elpasolite InNaK2F6 by DFT (PBEsol) => formation energy from the elements -2.74 eV/atom
LuAgS2 (C2) by rVV10 (remark: doubtful: it includes the strain energy of another functional's geometry) => formation energy from the elements -1.39 eV/atom
C40 vanadium disilicide by DFT-LDA (remark: doubtful: it includes the strain energy of another functional's geometry) => formation energy from the elements -0.57 eV/atom [measured: formation enthalpy -125.6 kJ/mol (hexagonal)]
SrNa2GeBr6 (R3) by DFT-LDA => formation energy from the elements -1.80 eV/atom
Sn2MoHfS8 (C2/m) by r2SCAN+SOC => formation energy from the elements -0.79 eV/atom
La2Al2Se3S (Pm) by DFT (PBEsol) => formation energy from the elements -1.39 eV/atom
Nb3Mo2TiC3 (R3) by MACE-MPA-0 (machine-learned potential) => formation energy from the elements -0.44 eV/atom
Cu6Sc3In2Mg (Immm) by r2SCAN meta-GGA => formation energy from the elements -0.31 eV/atom
In2AgSr (R3m) by MS0 => formation energy from the elements -0.39 eV/atom
Al4GaInN2As4 (Cm) by BEEF-vdW (remark: doubtful: it includes the strain energy of another functional's geometry) => formation energy from the elements -0.27 eV/atom
In6P2AsSb3 (P3m1) by DFT-LDA => formation energy from the elements -0.11 eV/atom
ZnMgS2 (I4_1/amd) by DFT-LDA => formation energy from the elements -1.17 eV/atom